First-principles data

Formula & Case & Method & Remark & Decadic logarithm of the per-collision reaction probability at 100 °C, quartet pathway, high-pressure limit & Decadic logarithm of the per-collision reaction probability at 200 °C, quartet pathway, high-pressure limit & Decadic logarithm of the per-collision reaction probability at 300 °C, quartet pathway, high-pressure limit & Decadic logarithm of the per-collision reaction probability at 400 °C, quartet pathway, high-pressure limit \\
\hline
gas-phase reaction CoCp2 + Si(OCH3)(OSiH3)3 → Co(CH3O)Cp + Si(OSiH3)3(cyclo[CHCHCHCHCH]) & second reactant: a molecular model of a methoxy group; surface modeled: silica & transition-state theory with Eckart tunneling on ωB97M-V//ωB97X-D3(BJ) & not checked against measurements; another of the model's groups binds in the highest saddle, which may lie too low; needs a change of spin, so may be far slower; another path, which needs no crossing of spins, may set the rate & -24.0 & -20.4 & -18.0 & -16.3 \\